Computed values

Cl substituting for O in rock-salt barium oxide (under the most favorable growth conditions for the defect) was studied in r²SCAN with HSE06 band edges (remark: further charges may be stable), where its formation energy with Fermi level at valence band top (charge +1) equals -2.21 eV and its formation energy with Fermi level at valence band top (charge 0) equals 1.12 eV.
Within r²SCAN with HSE06 band edges, O substituting for F in strontium nitride fluoride (Fd-3m) (under the most favorable growth conditions for the defect) (remark: further charges may be stable) is found to have a formation energy with Fermi level at valence band top (charge 0) of 1.01 eV and a formation energy with Fermi level at valence band top (charge -1) of 1.76 eV.
Ho substituting for Bi in Bi2O21S6 (P-1) (2i, frac. coords. 0.34 0.41 0.72, growth conditions minimizing the defect's E_form) was studied in r²SCAN+rVV10 with HSE06 band edges (remark: Its formation energy is below zero at every Fermi level, so either the crystal takes up this defect in bulk, or a competing phase that would limit it isn't listed), where its formation energy with Fermi level at valence band top (charge 0) equals -0.76 eV.
Ti on Nb's site in ilmenite-type LiNbO3 (R-3) (in the growth that favours it most) was studied in r²SCAN with HSE06 band edges, where its formation energy with Fermi level at valence band top (charge 0) equals 2.11 eV and its formation energy with Fermi level at valence band top (charge -1) equals 3.26 eV.
Cl substituting for O in hexagonal BTO (P6_3/mmc) (Wyckoff site 6h, x = 0.52, y = 0.04, z = 0.25, growth conditions giving the lowest defect formation energy) was studied in r²SCAN with HSE06 band edges (remark: further charges may be stable; The perfect crystal gains by a distortion that a defect or a carrier set off in another calculation, so it is probably unstable at 0 K, and these numbers are for the undistorted form), where its formation energy with Fermi level at valence band top (charge +1) equals -1.68 eV.
Within r²SCAN with HSE06 band edges, antisite Zr on the Ge sublattice in GeO8Zr3 (I-42m) (under the most favorable growth conditions for the defect) (remark: further charges may be stable) is found to have a formation energy with Fermi level at valence band top (charge +2) of -0.53 eV and a formation energy with Fermi level at valence band top (charge 0) of 0.75 eV.
Al on Zn's site in Sr2ZnMoO6 (I4/m) (in the growth that favours it most) was studied in r²SCAN with HSE06 band edges (remark: further charges may be stable), where its formation energy with Fermi level at valence band top (charge 0) equals 0.06 eV.
Within r²SCAN+rVV10 with HSE06 band edges, a vacancy on the O sublattice in AsO4P (P2_1/m) (4f (0.2, 0.56, 0.23), growth limit minimizing the defect's ΔHf) (remark: further charges may be stable; By its imaginary polar vibration the perfect crystal would distort at 0 K, and these numbers are for the undistorted form) is found to have a formation energy with Fermi level at valence band top (charge +1) of -0.77 eV and a formation energy with Fermi level at valence band top (charge 0) of 1.48 eV.
Within r²SCAN with HSE06 band edges, Pr on Zn's site in ZnSb2O6 (P42/mnm) (in the growth that favours it most) (remark: further charges may be stable) is found to have a formation energy with Fermi level at valence band top (charge +1) of -0.14 eV.
Sm substituting for U in potassium uranate (I4/mmm) (under the most favorable growth conditions for the defect) was studied in r²SCAN with HSE06 band edges, where its formation energy with Fermi level at valence band top (charge -1) equals 4.62 eV, its formation energy with Fermi level at valence band top (charge -2) equals 6.27 eV and its formation energy with Fermi level at valence band top (charge -3) equals 9.40 eV.
Within r²SCAN with HSE06 band edges, W substituting for Sb in GaO6SbSr2 (I4/m) (under the most favorable growth conditions for the defect) (remark: further charges may be stable) is found to have a formation energy with Fermi level at valence band top (charge +1) of -2.79 eV and a formation energy with Fermi level at valence band top (charge 0) of 0.43 eV.
Interstitial Ga in chalcopyrite AgGaSe2 (I-42d) (in the growth that favours it most) was studied in r²SCAN with HSE06 band edges (remark: further charges may be stable), where its formation energy with Fermi level at valence band top (charge +3) equals 0.44 eV and its formation energy with Fermi level at valence band top (charge +1) equals 1.24 eV.
Nb substituting for Mo in Mo2O8RbSm (Pbcn) (under the most favorable growth conditions for the defect) was studied in r²SCAN with HSE06 band edges (remark: further charges may be stable), where its formation energy with Fermi level at valence band top (charge 0) equals 2.39 eV and its formation energy with Fermi level at valence band top (charge -1) equals 3.83 eV.
Within r²SCAN+rVV10 with HSE06 band edges, O substituting for Se in rhombohedral bismuth(III) selenide (6c site at fractional coordinates (0, 0, 0.21), growth optimized for forming this defect) is found to have a formation energy with Fermi level at valence band top (charge +2) of 2.00 eV and a formation energy with Fermi level at valence band top (charge 0) of 1.02 eV.
Antisite Ge on the As sublattice in As4GeNa8 (Fd-3m) (under the most favorable growth conditions for the defect) was studied in r²SCAN with HSE06 band edges (remark: further charges may be stable), where its formation energy with Fermi level at valence band top (charge +1) equals 0.53 eV.
A Ga interstitial in F6GaK2Li (Fm-3m) (under the most favorable growth conditions for the defect) was studied in r²SCAN with HSE06 band edges (remark: further charges may be stable), where its formation energy with Fermi level at valence band top (charge +1) equals -0.99 eV, its formation energy with Fermi level at valence band top (charge 0) equals 6.00 eV and its formation energy with Fermi level at valence band top (charge -1) equals 12.83 eV.